DFT results

r2SCAN meta-GGA gives Rb2CaCu3F12 [C2/m] an unsigned quadrupole coupling constant (QCC) of Ca of 4.24 MHz and a highest NQR transition frequency for Ca of 0.898 MHz.

r2SCAN+rVV10 gives C24H24Cl2CuN8O10 [P-1, triclinic] an unsigned quadrupole coupling constant (QCC) of Cl of 1.68 MHz and a highest NQR transition frequency for Cl of 0.848 MHz.

r2SCAN meta-GGA gives MgBe2As2 [P-3m1, trigonal] an unsigned quadrupole coupling constant (QCC) of Be of 0.082 MHz, a highest NQR transition frequency for Be of 0.041 MHz, an As-site V_zz of 1.72 ×10²¹ V/m², a η of the EFG at As of 0.00, an unsigned quadrupole coupling constant (QCC) of As of 12.9 MHz and a highest NQR transition frequency for As of 6.45 MHz.

r2SCAN meta-GGA predicts that MgCoGa2 [P21/c] has an unsigned quadrupole coupling constant (QCC) of Co of 17.6 MHz and a highest NQR transition frequency for Co of 3.72 MHz.

r2SCAN meta-GGA predicts that Pd8GaGe2 [C2/m] has an unsigned quadrupole coupling constant (QCC) of Ge of 10.7 MHz and a highest NQR transition frequency for Ge of 1.75 MHz.

r2SCAN meta-GGA gives Zr2NbGe6 [C222, orthorhombic] an unsigned quadrupole coupling constant (QCC) of Nb of 25.5 MHz and a highest NQR transition frequency for Nb of 4.25 MHz.

r2SCAN meta-GGA predicts that Sr2Ni5Ga4 [Fmmm] has an unsigned quadrupole coupling constant (QCC) of Ga of 34.2 MHz and a highest NQR transition frequency for Ga of 17.6 MHz.

r2SCAN+U gives NiTi2O2(PO4)2 [P21/c, monoclinic] an unsigned quadrupole coupling constant (QCC) of Ti of 31.4 MHz, a highest NQR transition frequency for Ti of 6.64 MHz, a P-site V_zz of 0.70 ×10²¹ V/m² and a η of the EFG at P of 0.23.

r2SCAN+U gives Ca2CoSbO6 [P21/c, monoclinic] an unsigned quadrupole coupling constant (QCC) of Co of 186 MHz, a highest NQR transition frequency for Co of 39.9 MHz, a Sb-site V_zz of 8.09 ×10²¹ V/m², a η of the EFG at Sb of 0.30, an unsigned quadrupole coupling constant (QCC) of Sb of 106 MHz and a highest NQR transition frequency for Sb of 31.3 MHz.

r2SCAN meta-GGA gives Ca10AlTi8NbSi10O50 [P-1] an unsigned quadrupole coupling constant (QCC) of Nb of 184 MHz and a highest NQR transition frequency for Nb of 30.6 MHz.

r2SCAN meta-GGA gives HfZrAs2 [P63mc, hexagonal] an unsigned quadrupole coupling constant (QCC) of Zr of 13.5 MHz and a highest NQR transition frequency for Zr of 4.05 MHz.

r2SCAN meta-GGA predicts that La2Rh5InB2 [P4/mbm] has an unsigned quadrupole coupling constant (QCC) of In of 199 MHz, a highest NQR transition frequency for In of 33.2 MHz, a B-site V_zz of 0.44 ×10²¹ V/m², a η of the EFG at B of 0.97, an unsigned quadrupole coupling constant (QCC) of B of 0.430 MHz and a highest NQR transition frequency for B of 0.247 MHz.

r2SCAN meta-GGA predicts that CaScCu2 [P4/mmm, tetragonal] has an unsigned quadrupole coupling constant (QCC) of Sc of 11.3 MHz, a highest NQR transition frequency for Sc of 2.43 MHz, a Cu-site V_zz of -2.28 ×10²¹ V/m², a η of the EFG at Cu of 0.00, an unsigned quadrupole coupling constant (QCC) of Cu of 12.1 MHz and a highest NQR transition frequency for Cu of 6.06 MHz.

r2SCAN+rVV10 gives C26H24Br2CoN4O8 [P-1] an unsigned quadrupole coupling constant (QCC) of Br of 547 MHz and a highest NQR transition frequency for Br of 274 MHz.

r2SCAN meta-GGA predicts that VCoB2 [Pnma] has an unsigned quadrupole coupling constant (QCC) of Co of 20.5 MHz and a highest NQR transition frequency for Co of 4.39 MHz.

r2SCAN+U gives Ba2CuFe2F14 [C2/c] an unsigned quadrupole coupling constant (QCC) of Cu of 41.6 MHz, a highest NQR transition frequency for Cu of 20.8 MHz, a Fe-site V_zz of -2.51 ×10²¹ V/m² and a η of the EFG at Fe of 0.37.